Computed values

Compound  Space group  System  Theory  Result  expt.
Th₂Ru₉B₆  P6/mmm, hexagonal  spin polarization neglected  r²SCAN  formation energy -0.40 eV/atom  -
CdV₂O₆  Pm, monoclinic  -  r2SCAN+rVV10  magnetic moment 0.00 μB/atom  -
Cr₄MnCoC₂  Pmn2₁, orthorhombic  -  GGA-PBE  volume 9.5 Å³/atom  -
Y3Mg3Al2Si  P-6  -  r²SCAN  volume 22.9 Å³/atom  -
LiAgSe  P4̄3m, cubic  -  HSE  theoretical least direct gap 1.64 eV  -
NiNbS2  P63mc  -  r²SCAN  formation energy -0.98 eV/atom  -
Tl8Co3Cl14  Ima2  -  r2SCAN+U+rVV10  theoretical band gap 2.82 eV  -
Cu3ScS3  C2/m  -  r²SCAN  formation energy -0.91 eV/atom  -
Fe₈Rh₁₁  I4/mmm, tetragonal  -  r²SCAN  magnetic moment 2.06 μB/atom  -
EuIr₃P  P4/nmm, tetragonal  -  r²SCAN  formation energy -0.68 eV/atom  -
Ti3Co4Rh2Sn3  I4/mmm  -  r²SCAN  formation energy -0.50 eV/atom  -
KSiB₃  R3̄m, rhombohedral  -  DD-r2SCANH  theoretical band gap 3.36 eV  -
NaCu₂VSe₄  P1, triclinic  start: r²SCAN  G0W0@r2SCAN  least direct gap by G0W0 from r2SCAN 1.56 eV; excess of the least direct gap over the band gap by G0W0 from r2SCAN 0.00 eV  -
CaCdC  F-43m  -  r²SCAN  density 5.17 g/cm³; cohesive energy 3.25 eV/atom; states at Fermi level 0.003 per eV per atom  -
Mg₃InGaO₆  R3m, rhombohedral  -  r²SCAN  magnetic moment 0.00 μB/atom  -
RbFeMo₂O₈  P3̄m1, trigonal  -  HSE  magnetic moment 0.00 μB/atom  -
Tl4BiO2F3  P4/nmm  -  r2SCAN+rVV10  magnetic moment 0.00 μB/atom  -
monoclinic ZnP₂  -  -  r2SCAN+rVV10  magnetic moment 0.00 μB/atom  -
NaLi₂Mg₂H₇  I4/mmm, tetragonal  -  r²SCAN  theoretical band gap 3.88 eV  -
SrZnAsH  P3m1, trigonal  -  r²SCAN  volume 18.6 Å³/atom  -
PdPS  C2/c, monoclinic  -  GGA-PBE  theoretical band gap 1.16 eV  PdPS (Pbcn): band gap 1.4 eV (single crystal, 300 to 450 K, thermal gap, twice the activation energy, resistivity vs temperature)
Li₃CuO₃  P4₂/mnm, tetragonal  -  r2SCANh  theoretical band gap 2.64 eV  Li3CuO3 (phase not stated): band gap 0.88 eV (298 K, n-type)
ordered LiI₀.₅Cl₀.₅  P4̄m2, tetragonal  -  r²SCAN  volume 26.1 Å³/atom  -
Ba2HfSnO6  Fm-3m  -  GGA-PBE  density 7.55 g/cm³; energy above competing phases -20 meV/atom; cohesive energy 5.97 eV/atom  -